1. La3SnO [Pm-3m], under biaxial strain of -1.6% in the (001) plane: hybrid DFT (HSE06) (remark: without LO-TO splitting) highest phonon wavenumber at q = 0 (without LO–TO splitting) 378 cm-1
2. ordered Ta1.5Nb0.5W [Cmm2]: optB88-vdW calculated band-gap energy 0.0 eV
3. KScCdF6 [P312]: hybrid DFT (HSE06) (remark: without LO-TO splitting) highest phonon wavenumber at q = 0 (without LO–TO splitting) 481 cm-1
4. wurtzite magnesium telluride, under biaxial strain of +1.5% in the (0001) plane: B1WC calculated band-gap energy 3.2 eV [measured: unstrained MgTe (β, wurtzite, P63mc): band gap = 3.49 eV (direct)]
5. ScCuSe2 [P-421m], cell parameters taken from ScCuS2: MACE-MPA-0 (machine-learned potential) (remark: without LO-TO splitting) highest phonon wavenumber at q = 0 (without LO–TO splitting) 304 cm-1
6. Ca2AuCuP2 [P-6m2], under biaxial strain of +1% in the (10-10) plane: DFT (r2SCAN) lowest zone-center optical phonon frequency (negative if imaginary) 73.24 cm-1
7. KNbTe2 [P63/mmc]: DFT (PBEsol) enthalpy of formation -0.7 eV/atom
8. MoN2F4 [P-1], uniaxial strain ∥ [100]: -0.8%: DFT-LDA magnetization M 0.3 μB per atom